Compound, Case, Theory, Remark, (+2/+1) charge transition level above the VBM of β-Ga2O3 [eV]
Al on Ga's site near the interface of amorphous SiO2 on β-Ga2O3(-201), 2.5 Å inside β-phase Ga2O3 from interface #1, HISS, one site in one model; a metastable level in HSE06; includes a wider rearrangement of the stack; involves a charge at which the stack's own anions bond to each other; the same calculation in HSE06 missed its lab check, 2.29